First-principles data

At the HSE06 level, an As vacancy near the interface of pseudomorphic In0.5Ga0.5As on InP(001) (6.6 Å into the In0.5Ga0.5As from interface 1, at a site bonded to 2 Ga + 2 In) (remark: one site in one model; a metastable level; this method missed its lab check) shows a vertical level above valence band of In0.5Ga0.5As (charge +3 to +2) of 0.53 eV, a relaxation energy after the vertical transition (charge +3 to +2) of 0.50 eV and a mass-weighted displacement ΔQ between the charge states (+3/+2) of 9.9 amu^½ Å.
At the r2SCAN ΔSCF on r2SCAN+rVV10 geometries level, a surface O atom (bonded to Zn, and to C of the adsorbate; accepting an H bond from O; 0.6 Å above the adsorbate-free surface's top heavy atom) beside intact adsorbed CO2 on hydroxylated wz-ZnO(0001) (5.6 μ-OH nm⁻²) (areal coverage of 0.92 per square nanometer) (remark: the slab has an unscreened polarization field; the slab's own field lowers the top's lines by roughly 0.2 eV against the substrate's; a bond of the surface opens) shows a core-level O 1s binding energy (from the vacuum level of the adsorbate-free surface, calibrated to one measured line) of 534.61 eV, a core-level O 1s binding-energy shift (relative to the substrate's own line) of 1.34 eV and an initial-state part of the O 1s shift (relative to the substrate's own line) of 0.18 eV.
According to r2SCAN-D4//ωB97X-D3(BJ), the product complex of the gas-phase protolysis MgCp2 + HCl → MgCpCl + CpH (singlet) (remark: not checked against measurements) has an enthalpy at 298 K relative to the separated reactants of -78.0 kJ/mol.
According to rev-vdW-DF2, near-surface diffusion of C deeper into Al/Ru-terminated RuAl(110) (1.3 C atoms/nm², from the lowest-energy site within 2.15 Å below the surface to the lowest-energy site at a depth of 2.15–4.3 Å) (remark: not checked against measurements) has an overall barrier (without zero-point energy) of 1.68 eV, a zero-point correction to the barrier of -0.02 eV and a rate prefactor (300 °C) of 8.5e+12 s⁻¹.
According to HSE06, As on Ge's site next to B on Ge's site in diamond-cubic Ge (space group Fd-3m) (at the measured lattice, charge 0, C3v symmetry, local vibrational mode: the highest of 2, 2-fold degenerate) has a harmonic wavenumber (64-site cell, one k-point) of 564 cm-1.
At the r2SCAN on PBEsol geometries level, randomly distributed substitutional Ge on Mo sites in Mo (space group Im-3m, cubic) (3.0 defects per 100 lattice sites) shows a density of states at the Fermi level of 0.52 states/(eV atom).
At the r2SCAN level, substitutional phosphorus on an tantalum site in a-Ru37Ta37N26 (mean of the per-site values) (remark: not checked against measurements; a learned potential made the glass; only 2 sites gave a value) shows a substitution energy (against bulk P and bulk Ta) of 1.56 eV.
According to r2SCAN on HSE06 geometries, Ta replacing Zr adjacent to a H interstitial defect in monoclinic ZrO2 (charge +1, spin 1/2, about C1 symmetry, nucleus: O with 1 Ta at 2.09 Å and 3 Zr at 2.17 to 2.28 Å, 2.09 Å from the atom with the most spin) (remark: this charge is never the stable one; in a test radical the isotropic part was over 25% off the all-electron value) has an isotropic ¹⁷O hyperfine coupling a of -5.31 MHz and an axial ¹⁷O hyperfine coupling b (A∥ = a + 2b) of -7.18 MHz.
According to rev-vdW-DF2, the loss of one H atom from adsorbed (CH3)3CNH2 to the Ru(0001) surface, leaving CH3C(CH2)(CH3)NH2* and H*, at a fluorine precoverage of 11.8 atoms per nm² (A = 1.02 nm²) (remark: this method missed its lab check on clean surfaces' barriers; the barrier may be too high, as the path starts above the reactants' lowest state) has an activation barrier from the adsorbed reactant of 1.34 eV and an energy of the transition state less that on the clean surface, both relative to the gas of 0.29 eV.
At the PBEsol ΔSCF on r2SCAN+rVV10 geometries level, an O atom (in C4H13N2OSi; bonded to H and Si; accepting an H bond from O, donating an H bond to O) of the adsorbed product of the step O-SiH(NMe2)2* + H2O2 → O-Si(NMe2)2(OH)* + H2O (earlier: SiH(NMe2)3 binds at O-H and loses NMe2 as HNMe2) on silanol-terminated SiO2 (α-cristobalite, (101) face) with 4.9 single ≡Si–OH sites per nm² (areal coverage of 0.61 per square nanometer) (remark: its lab check passed, but had no case like this; the product may have lower forms) shows a core-level O 1s binding energy (from the vacuum level of the adsorbate-free surface, calibrated to one measured line) of 538.50 eV and a core-level O 1s binding-energy shift (relative to the substrate's own line) of 0.56 eV.
At the LC-ωPBE-D3(BJ)/SMD//B3LYP-D4 level, the aqueous cleavage of the Si-O bond of Si(C6H5)(OH)2-OSiH3 (a cluster model of a low-k film or a silane's monolayer) by water (3 further explicit waters, in pure water, associative path) (remark: this method missed its lab check) shows a Gibbs energy of the reactant complex relative to the separated reactants (25 °C) of 7.4 kJ/mol, a Gibbs energy of the first transition state relative to the separated reactants (Si-O forms, 25 °C) of 50.8 kJ/mol, a Gibbs energy of the first intermediate relative to the separated reactants (adduct, 25 °C) of 48.0 kJ/mol, a Gibbs energy of the second transition state relative to the separated reactants (H transfer, 25 °C) of 82.3 kJ/mol, a Gibbs energy of the second intermediate relative to the separated reactants (adduct, 25 °C) of 83.7 kJ/mol and a Gibbs energy of the product complex relative to the separated reactants (25 °C) of 24.4 kJ/mol.
At the PBE0-D3(BJ)/SMD//B3LYP-D4 level, the aqueous reaction HBr + Al(OH)2(AsH2)(H2O) → AsH3 + AlBr(OH)2(H2O) (undissociated molecules at 1 mol/L in pure water, no explicit solvent) (remark: checked against only a few measurements) shows a Gibbs energy of reaction at 25 °C of -115.1 kJ/mol.
At the RPBE ΔSCF on r2SCAN+rVV10 geometries level, an N atom (bonded to 2 C and Ta; N-C 1.45 to 1.46 Å, N-Ta 1.98 Å) of intact adsorbed Ta(NMe2)5 on adsorbate-free CoSi2(111) cut to expose an intact Si-Co-Si sandwich layer (areal coverage of 0.91 per square nanometer) (remark: not checked against measurements; at best metastable, as a reacted form is lower; the hole is probably overscreened in this small cell; a charge-transfer final state, so the main line may lie higher) shows a core-level N 1s binding-energy shift (relative to N bonded to 2 C and Ta in gaseous Ta(NMe2)5, a mean over 5 such atoms, after adding the adsorbate-free surface's work function) of 1.45 eV.
According to DD-RSH-CAM, Ru replacing Bi in BiSbTe3 (space group P2/m, monoclinic) (ordered alloy) has a distance from the Ru atom to its nearest neighbour, Te (charge -1) of 2.67 Å and a displacement of the Ru atom from the lattice site (charge -1) of 0.31 Å.
At the transition-state theory on r2SCAN+rVV10 level, one NH3 molecule in Si-rich hydrogenated amorphous silicon nitride (a-SiN:H, 13 at.% H, Si52N56H16 supercell) (closest guest–host pair H···H at 1.31 Å, in one cell's bottleneck centred 1.57 Å from the nearest atom of the glass without the guest) (remark: not checked against measurements; the glass is a bond-switching model; bonds of the glass change; for the intact gas, which may also react with the glass; the gas only turns or shifts at the saddle; a lower path may be missing; uncertain by an order of magnitude or more; a real film may be far more permeable) shows a log10 of the permeability in mol/(m s Pa) (that cell's, dilute gas, 200 °C) of -51.8 and a log10 of the permeability in mol/(m s Pa) (that cell's, dilute gas, 400 °C) of -41.3.
According to rev-vdW-DF2, an ordered monolayer of the thiol C11H24S (R-SH → RS* + H*, R = undecyl, H* on a surface anion) on uncoated AlN(10-10) substrate (surface density 2.59 molecules per nm², 2 in each cell) (remark: this kind of calculation missed its lab check; such changes were mostly too negative) has a change in work function on coating (the step in the vacuum level, with no band bending) of -0.84 eV.